According to DFT-LDA, the strontium barium niobium oxide SrBaNb2O6 (P4/mmm) has a density of states within about 0.2 eV of the Fermi energy of 0.258 states/eV per atom.

According to r2SCAN meta-GGA, FeTeCl7 (P1) (under 8 GPa) has a largest local magnetic moment (spin contribution) of 3.803 μ_B.